Simulation summary

| formula | symmetry | system | method | mean distance from B to 4 As neighbours (for the defect's B, 64-site cell, one k-point) [Å] |
|---|---|---|---|---|
| zinc-blende GaAs | F-43m | As on Ga's site next to B on Ga's site, charge 0, Cs symmetry | RPBE at r2SCAN's lattice | 2.133 |